DFT results

Compound  Space group  Case  Functional  Remark  Result
Cu1 Ni2 Ti5  #139  -  mBEEF  doubtful: the average over energy may be far from the value at the Fermi level itself, and can even change the other way  DOS near EF (about ±0.4 eV) 1.453 states/eV per atom
Ti2Pd2InSb  Fdd2  neutral Pd interstitial, 24-atom cell, from the pure elements  HSE  doubtful: it includes the strain energy of another functional's geometry  ΔEf -0.41 eV
Fe4 Pd2 Pt3  #42  -  HISS  doubtful: the cells may differ in a second way, such as a distortion that only some of them made, so their differences needn't come from the stated change  net spin moment 1.64 μ_B/atom
L21 Co2FeAl  -  copper incorporated on the iron sublattice, 12.5% Cu substitution  GGA-PBEsol  -  lattice parameter a 5.619 Å; average distance from the dopant site to its 8 nearest neighbors 2.474 Å; change in average atomic volume -0.406 %
ordered Ti0.5Zr0.5S2  #15  -  HSE06+D3  -  ρ_calc 3.487 g/cm^3; mean nearest-neighbor separation 2.441 Å; lattice parameter a 11.80 Å; b lattice parameter 7.068 Å; length of lattice vector c 6.102 Å; lattice angle β of the conventional cell 90.04 degrees
(010) Al1 In2 N1 P2 surface  #44  film thickness 9.8 Å  GGA-PBEsol  -  surface energy per unit area 0.86 J/m²
(110) Cd1 Mg2 N2 surface  #139  film thickness 4.4 Å  GGA-PBEsol  -  surface energy per unit area 0.68 J/m²
Al1 Ge2 O6 Ta1  #146  -  r2SCAN+rVV10  -  CBM effective mass 1.84 m_e